First-principles data

According to r2SCAN0, Li_Na in NaC (Immm, no. 71) (1 in 16) has a theoretical widest band gap in the vicinity of the Fermi level of 5.625 eV and a theoretical occupied-unoccupied gap of 5.625 eV.
At the HSE06 level, neutral V_P (site 2 of 3) in ordered Ga0.75Al0.25P0.375As0.625 (Pm, no. 6) (32-atom cell) shows a theoretical widest band gap in the vicinity of the Fermi level of 0.299 eV and a theoretical occupied-unoccupied gap of 0.000 eV.
According to HSE06, Pt_Zn in ilmenite-type ZnGeO3 (R-3, no. 148) (1 in 8) has a theoretical widest band gap in the vicinity of the Fermi level of 2.058 eV, a theoretical occupied-unoccupied gap of 2.058 eV, a total magnetization of the cell of 2 Bohr magnetons and a largest local magnetic moment (spin contribution) of 1.343 Bohr magnetons.
At the revPBE0 level, Be_C in SiC2N4 (Pn-3m, no. 224) (1 in 16) (remark: doubtful: the step to a band edge, which was taken from another method's bands, may not hold here) shows a theoretical widest band gap in the vicinity of the Fermi level of 3.899 eV.
According to TASK, Sb substituting for Te (next to 4 Cd) in Mg3Cd3Se4Te2 (P3m1) (1 in 8) (remark: doubtful: the moment doesn't fit the electron count, so bands are partly filled on this k-mesh) has a theoretical widest band gap in the vicinity of the Fermi level of 1.325 eV and a theoretical occupied-unoccupied gap of 0.000 eV.
At the PBEsol level, PdF4 (I41md) shows a theoretical widest band gap in the vicinity of the Fermi level of 0.832 eV and a theoretical occupied-unoccupied gap of 0.832 eV.
According to LDA, I_Br (site 2 of 2) in Ca4PAsBr2 (P2/m, no. 10) (1 in 8) has a theoretical widest band gap in the vicinity of the Fermi level of 1.383 eV and a theoretical occupied-unoccupied gap of 1.383 eV.
According to DD-RSH-CAM, zincblende BP (F-43m, no. 216) has a theoretical widest band gap in the vicinity of the Fermi level of 1.977 eV and a theoretical occupied-unoccupied gap of 1.977 eV. Experimentally, it has a band gap of 2.0 eV (adamantine, 300 K).